Calculated properties

Calculations on a surface Pd atom (bonded to 9 Pd, and to O of the adsorbate; 0.1 Å above the adsorbate-free surface's top heavy atom) beside intact adsorbed HCOOH on pristine palladium (111) substrate (coverage 0.95 × 10¹⁴ cm⁻²) with RPBE ΔSCF on r²SCAN+rVV10 geometries yield an EB(Pd 3d5/2) (EF = 0, calibrated to one experimental line) of 335.02 eV and a Pd 3d5/2 chemical shift referenced to the substrate's own Pd 3d5/2 line of -0.06 eV.